DFT-r2SCAN predicts that a (010) slab of orthorhombic Au₃Sn₂ (space group Fdd2, No. 43) (10.4 Å thick) has a density of states within about 0.2 eV of the Fermi level of 0.352 states/eV per atom. MS0 gives a (110) slab of tetragonal Ti₂CrAg (space group P4/mmm, No. 123) (6.4 Å thick) a density of states within about 0.2 eV of the Fermi level of 1.284 states/eV per atom. HISS predicts that a (112̄0) slab of trigonal PdAu₃In₃Sn₃ (space group P3m1, No. 156) (8.9 Å thick) (remark: doubtful) has a density of states within about 0.2 eV of the Fermi level of 0.378 states/eV per atom. DFT-r2SCAN gives tetragonal Sc₅Au₄In (space group P4/mmm, No. 123) a density of states within about 0.2 eV of the Fermi level of 0.651 states/eV per atom.